{"formula": "AlNiP", "sg": "P-6m2", "case": "in the MgNiP lattice", "xc": "HSE", "total magnetic moment per atom [μB per atom]": 0.0}